Calculated properties

Ti5Si3 (space group P63/mcm), B migration by the interstitial mechanism / r²SCAN (remark: not checked against measurements) / Em (3D diffusion, without ZPE) 3.30 eV / Em (3D diffusion, with ZPE) 3.26 eV